DFT-r2SCAN run on intermetallic GdPdPt4 [F-43m] finished: E_f = -0.74 eV per atom
r2SCAN+rVV10 run on PaNF2 [Cmcm] finished: E_f = -3.01 eV per atom
r2SCAN+U run on Sr4NiRuO8 [Cmmm] finished: E_f = -2.40 eV per atom
DFT-r2SCAN run on RbCrH2O [C2] finished: E_f = -0.91 eV per atom
r2SCAN+U run on orthorhombic V2FeO4 finished: E_f = -2.25 eV per atom
r2SCAN+U run on SrCuMn2O6 (strontium copper manganese oxide) [Cmmm] finished: E_f = -1.91 eV per atom
DFT-r2SCAN run on AgRuF6 (silver ruthenium fluoride) [R-3] finished: E_f = -1.85 eV per atom
DFT-r2SCAN run on tetragonal palladium oxide [P42/mmc] finished: E_f = -0.59 eV per atom [experiment: formation enthalpy -112.6 kJ/mol (298 K)]
DFT-r2SCAN run on Cs3LaF6 (cesium lanthanum fluoride) [R-3] finished: E_f = -3.51 eV per atom
DFT-r2SCAN run on Lu2Rh3Ge5 (lutetium rhodium germanide) [C2/c] finished: E_f = -0.74 eV per atom
DFT-r2SCAN run on TiCoB (titanium cobalt boride) [P-62m] finished: E_f = -0.68 eV per atom
DFT-r2SCAN run on Ag6GeO4I2 [R3] finished: E_f = -0.51 eV per atom
DFT-r2SCAN run on Rh3HgPb2 [P6/mmm] finished: E_f = -0.07 eV per atom
DFT-r2SCAN run on Ta2Mo2Fe3 [P6/mmm] finished: E_f = -0.03 eV per atom
DFT-r2SCAN run on GeW3O8 [P3m1] finished: E_f = -1.99 eV per atom
r2SCAN+D3 run on Lu2N8C3 [P6/mmm] finished: E_f = -0.79 eV per atom